Calculated properties

ReMoTe₄ (space group P6̄m2) (at 3 GPa) was studied in PBE, where its spin polarization P close to the Fermi level equals 55.78 % and its maximum site-projected spin moment equals 0.831 μ_B.
ordered Ba₀.₅Sr₀.₅RuO₃ (space group P4/mmm) (-4.5% (001) biaxial strain, out-of-plane dimension fixed) was studied in WC (remark: doubtful), where its spin polarization P close to the Fermi level equals 7.18 % and its maximum site-projected spin moment equals 0.799 μ_B.
V₂Hf₃Se₁₀ (space group P3̄m1) (-1.5% biaxial strain parallel to (0001)) was studied in PBE+D3(BJ), where its spin polarization P close to the Fermi level equals 51.86 % and its mean biaxial stress (tension positive) equals -1.893 GPa.
Within optB86b-vdW, ReScSr₂O₆ (space group Fm3̄m) (remark: doubtful) is found to have a spin polarization P close to the Fermi level of 23.94 % and a maximum site-projected spin moment of 0.505 μ_B.
BiFeO₃ (space group Pm3̄m) was studied in PBE, where its spin polarization P close to the Fermi level equals -50.32 % and its maximum site-projected spin moment equals 2.945 μ_B. In the lab, BiFeO3 (perovskite, R3c) shows an ordered moment of 3.7 μB (for Fe, neutron diffraction).
Mn2FeCo (space group Immm) (+0.8% biaxial strain in the (001) plane) was studied in PBEsol, where its spin polarization P close to the Fermi level equals 35.82 % and its mean biaxial stress (tension positive) equals 3.359 GPa.
Mn₃Ba₂As₂O₂ (space group I4̄m2) (-2% axial strain in the [110] direction) was studied in PBE (remark: doubtful), where its spin polarization P close to the Fermi level equals -46.96 %.
magnetite (triiron tetraoxide) (space group Fd3̄m) was studied in PBE (remark: doubtful: the average over energy may be far from the value at the Fermi level itself, and can even change the other way), where its spin polarization P close to the Fermi level equals -70.00 %.
Within PBE, La2MnAlO6 (space group P4/mmm) (at 16 GPa) (remark: doubtful) is found to have a spin polarization P close to the Fermi level of -54.77 %.
Within PBE+U, MoSc₂N₂O₂ (space group P6̄m2) (at 2.5 GPa) (remark: doubtful) is found to have a spin polarization P close to the Fermi level of -5.68 %.
Within PBE, Ba3TaRu2O9 (space group P4/mmm) (remark: not the ground state) is found to have a spin polarization P close to the Fermi level of -24.30 %.
ReV₂WS₈ (space group P6̄m2) (using the WMo₂ReS₈ cell parameters) was studied in PBE+D3(BJ), where its spin polarization P close to the Fermi level equals -5.70 %.